DFT results

P-copper tungsten sulfide ((001) biaxial strain, ε = -3%) was studied in PBE+D3(BJ), where its lowest zone-centre optic mode frequency (negative when imaginary) equals 87.74 cm-1 and its ⟨ε_∞⟩ equals 6.700.